Computed values

Formula  Space group  System  Method  Remark  Formation energy E$_f$ [eV]
LaSnSe  I4/mmm  neutral Sn interstitial, 30-atom cell, from the pure elements  PBEsol  doubtful  0.20
tetragonal disilicon carbide  I$\bar{4}$m2  neutral point defect $\mathrm{V_{Si}}$ (next to 4 C), 54-site supercell, μ_Si at the Si-rich limit  PBEsol  -  3.25
Fe3Ga  Pm-3n  neutral Fe-on-Ga antisite, 32-atom cell, Ga-rich  PBEsol  -  0.71
trigonal Mo$_2$STe$_3$  P3m1  neutral point defect $\mathrm{V_{Te}}$ (site 2 of 3), 24-atom supercell, elemental reference states  PBEsol  doubtful: it includes the strain energy of another functional's geometry  2.44
monoclinic Ge$_5$Si  C2  neutral point defect $\mathrm{Cu_{i}}$, 48-site supercell, μ_Si at the Si-rich limit  r²SCAN+SOC  doubtful: it includes the strain energy of another functional's geometry  1.10
TbFe₂Si₂  I4/mmm, #139  Nᵢ⁰ center, 25-site supercell, all Δμ = 0 relative to the elemental phases  PBEsol  not the ground state  0.17
rhombohedral Nb$_3$MoS$_7$Se  R3m  neutral point defect $\mathrm{V_{S}}$ (site 7 of 7), 36-atom supercell, elemental reference states  HSE06  doubtful: it includes the strain energy of another functional's geometry  2.00
orthorhombic MgPd$_2$As  Pnma  neutral point defect $\mathrm{Pd_{Mg}}$, 32-atom supercell, elemental reference states  HSE06  doubtful: it includes the strain energy of another functional's geometry  1.24
trigonal LaPtAlO$_6$  P312  neutral point defect $\mathrm{V_{O}}$, 27-atom supercell, elemental reference states  BEEF-vdW  doubtful: it includes the strain energy of another functional's geometry  1.10
monoclinic Hf$_2$ZrFe$_4$Ge$_4$  C2/m  neutral point defect $\mathrm{Hf_{Ge}}$ (6-fold site), 33-atom supercell, elemental reference states  PBEsol  -  2.03
trigonal hafnium triiodide  P$\bar{3}$1m  neutral point defect $\mathrm{V_{Hf}}$, 24-site supercell, μ_I at the I-rich limit  HSE06+D3(BJ)  doubtful: it includes the strain energy of another functional's geometry  -4.81
Ba4PBiO  I4mm  neutral P vacancy, 35-atom cell, from the pure elements  PBEsol  -  2.98
triclinic SrZn$_3$Ga$_9$  P$\bar{1}$  neutral point defect $\mathrm{V_{Ga}}$ (12-fold site), 26-atom supercell, elemental reference states  HSE06  doubtful: it includes the strain energy of another functional's geometry  0.16
tetragonal Sr$_2$MgPd$_3$Ge$_4$  P$\bar{4}$m2  neutral point defect $\mathrm{Mg_{Ge}}$ (site 1 of 3), 30-atom supercell, elemental reference states  BEEF-vdW  doubtful: it includes the strain energy of another functional's geometry  -0.19
Ga8Se3S5  P3m1  neutral S vacancy (site 3 of 5), 48-atom cell, from the pure elements  PET-OMat-S+D3(BJ) (machine-learned potential)  -  3.20
orthorhombic hafnium germanate  P2$_1$2$_1$2  neutral point defect $\mathrm{V_{Hf}}$, 24-atom supercell, elemental reference states  r²SCAN  doubtful: a missing or small moment may come from starting with too little spin, or none  18.72